DFT-PBEsol gives Ga3Ni3Co3ZrHf2 [Imm2] a density of states within about 0.4 eV of the Fermi level of 0.812 states/eV per atom, a spin polarisation near the Fermi level of -2.58 %, a largest spin moment on one atom of 0.177 μB and an energy of mixing from HfCoNiGa and ZrCoNiGa in the F-43m structure of 0.124 meV/atom.
DFT (r2SCAN) predicts that Ca2SrBaO2S2 [P3m1] has a volume of 24.6 Å³ per atom.
r2SCAN+rVV10 predicts that WTaSe2Te2 [P3m1] has a volume of 23.9 Å³ per atom.
DFT-PBEsol predicts that baddeleyite titanium dioxide (shear strain of +1.5% between the [100] and [010] directions) has a static dielectric constant of 27.4. Measurements on unstrained TiO2 (phase not stated) find a static permittivity of 100 (same at 1 MHz).
hybrid DFT (HSE06) predicts that NiGe (nickel germanide) [Pmmn] (remark: without LO-TO splitting) has a highest zone-center phonon of 282 cm⁻¹.
hybrid DFT (HSE06) predicts that GaLaSeS [Pm] has a formation energy of -1.58 eV per atom.
hybrid DFT (HSE06) predicts that InYOSe2 [P4/nmm] (remark: doubtful) has a hole mass (harmonic mean over directions) of 0.797 m_e.
PET-OMAD-S+D3(BJ) (machine-learned potential) predicts that XeF2 (xenon difluoride) [I4/mmm] (remark: without LO-TO splitting) has a highest zone-center phonon of 486 cm⁻¹.